## Ti3Si (Pm-3m, #221)
r²SCAN results
energy released on reaction with solid magnesium: 0.00 eV per Mg atom
first-step mass gain due to Mg uptake: 0.0 %

## Zr2GeTe (R3m, #160)
r²SCAN results
remark: the crystal is unstable
energy released on reaction with solid magnesium: 1.18 eV per Mg atom

## Zr2S (P6_3/mmc, #194)
r²SCAN results
remark: the crystal is unstable
energy released on reaction with solid magnesium: 0.08 eV per Mg atom

## Sr2YO3 (Immm, #71)
r²SCAN results
remark: the crystal is unstable
energy released on reaction with solid magnesium: 1.04 eV per Mg atom